With DFT (LDA), we obtain for ordered NaBr0.5Cl0.5 (space group P4/mmm, No. 123) a calculated VBM–CBM gap of 4.64 eV.
With revTPSS, we obtain for CaLaPdAu (space group F-43m) a calculated VBM–CBM gap of 0.00 eV.
With TPSS, we obtain for ScY3C2Te2 (space group P3m1, No. 156) a calculated VBM–CBM gap of 0.00 eV.
With PBEsol+D3(BJ), we obtain for SrZnAgSn2 (space group I-4m2) (on the lattice of SrMgAgSn2) a calculated VBM–CBM gap of 0.00 eV.